* Rh(111)-supported Mn6 cluster, unreacted with the surface: PBEsol (remark: the same calculation in r2SCAN+rVV10 missed its lab check) energy of the heaped or upright form less the flat-lying form 1.33 eV
* 5-atom Ag nanocluster on bare Si-Co-Si-terminated CoSi<sub>2</sub>(111), unreacted with the surface: r²SCAN+rVV10 (remark: this method missed its lab check) energy of the heaped or upright form less the flat-lying form 0.61 eV
* Fe_2 on hydroxylated m-HfO<sub>2</sub>(-111) (2.3 terminal and 2.3 bridging OH groups per nm²), unreacted with the surface: r²SCAN+rVV10 (remark: this method missed its lab check; may include a change of the surface itself) energy of the heaped or upright form less the flat-lying form 1.05 eV
* Ni cluster of 5 atoms on the Si(111) surface, each top Si site bearing a single CH<sub>3</sub>, unreacted with the surface: r²SCAN+rVV10 (remark: this method missed its lab check; an atom lies within the surface; the lowest form lies wholly beneath the top layer; a larger cell may hold a lower, longer shape; the flat form isn't level) energy of the heaped or upright form less the flat-lying form -0.10 eV
* a 6-atom Sb cluster on bare RuAl(110), unreacted with the surface: PBEsol (remark: the same calculation in r2SCAN+rVV10 missed its lab check) energy of the heaped or upright form less the flat-lying form 2.64 eV
* Re4 cluster adsorbed on clean NiAl(110), unreacted with the surface: r²SCAN+rVV10 (remark: this method missed its lab check) energy of the heaped or upright form less the flat-lying form 1.89 eV